First-principles data

Task: estimate the revPBE+D3(BJ) result for Sb substituting for Si in Ge3Si3N8 (space group P-6) (1 in 6) (remark: doubtful: the moment doesn't fit the electron count, so bands are partly filled on this k-mesh).
Answer: net spin magnetisation per cell 0.500 Bohr magnetons and maximum site-projected spin moment 0.164 Bohr magnetons

Task: estimate the HSE03 result for a (11-20)-oriented AlInO4Zn surface (space group R3m) (4.9 Å slab).
Answer: electron affinity χ 4.04 eV

Q: What does r²SCAN+rVV10 give for a (100) surface slab of O2Zr (~8 Å thick, outermost O replaced by Se) (remark: doubtful: the cells may differ in a second way, such as a distortion that only some of them made, so their differences needn't come from the stated change)?
A: The calculated energy band gap is 2.18 eV.

Q: What does PW91 give for Sc3AlO6 (space group R3)?
A: The formation enthalpy is -3.51 eV atom⁻¹.

Task: estimate the PBE+D3(BJ) result for neutral Ge on the As site in chalcopyrite As2CdGe (space group I-42d) (32-atom supercell).
Answer: calculated energy gap between occupied and unoccupied states 0.000 eV

Task: estimate the PBEsol result for As substituting for Te in a sheet of TiSTe (1 in 12) (remark: doubtful).
Answer: substitutional energy 0.72 eV

Task: estimate the PBE+D3(BJ) result for NbW2MoS8 (space group Pmm2).
Answer: lattice parameter along the a axis 3.191 angstrom, b lattice parameter 11.96 angstrom and unit-cell edge length c 5.532 angstrom

Q: What does r²SCAN+SOC give for a (11-20)-oriented Sb2SiZn surface (space group R3m) (4.3 Å slab) (remark: doubtful: it includes the strain energy of another functional's geometry)?
A: The surface energy σ is 0.41 J/m^2.

When bulk HfO2 (phase not stated) is measured, the smallest direct gap is 5.9 eV.
Q: What does HSE03 give for the (001) surface of rutile HfO2 (space group P42/mnm) (6.4 Å film)?
A: The calculated lowest direct band-gap energy E_dir is 5.435 eV.

Q: What does PBEsol give for a (110) surface slab of O2Si (~11 Å thick, outermost O replaced by S)?
A: The calculated energy band gap is 2.99 eV.

In the lab, Mg (P63/mmc) shows a density of 1.74 g/cm³ (hex).
Q: What does r2SCAN give for hcp Mg (space group P63/mmc)?
A: The calculated density is 1.794 g/cm³ and the mean Mg–neighbor distance (12 nearest neighbors) is 3.169 angstrom.

Q: What does rSCAN give for a freestanding sheet of GaInSSe (space group R3m) (2-layer stack)?
A: The conduction-band effective mass is 0.18 m₀.

Task: estimate the PBE result for rutile O2V (space group P42/mnm).
Answer: density of states within about 0.2 eV of the Fermi energy 0.473 states/eV per atom, spin polarization near the Fermi level 97.60 % and maximum site-projected spin moment 1.036 Bohr magnetons

Task: estimate the PBE result for C4Hf2TiW (space group C2/m) (remark: without LO-TO splitting).
Answer: ω_max(Γ) 707 cm⁻¹

Q: What does revPBE give for Al2GaInO6 (space group Cm)?
A: The conduction-band effective mass is 0.28 m₀.

Q: What does LDA give for Ge3Si3C2 (space group P3m1)?
A: The density of states within about 0.4 eV of the Fermi energy is 0.143 states/eV per atom.